{"compound": "In2Ga2Se3Te", "space_group": "Cm", "method": "r2SCAN+D3(BJ)", "volume [Å³/atom]": 28}
{"compound": "TiNbMoAl", "space_group": "P4mm", "method": "GGA-PBEsol", "density of electronic states g(E) within roughly 0.4 eV on either side of the Fermi level [states/eV per atom]": 0.566}